Simulation summary

AuSn4(010) grown on NbPd3(101)
functional: r²SCAN+rVV10
interfacial work of separation: 3.01 J m⁻²
d_min (film–substrate): 2.73 Å
contact potential Vc: -0.430 eV

VTe5 (space group Cmcm)
functional: r²SCAN+rVV10
calculated bandgap: 0.00 eV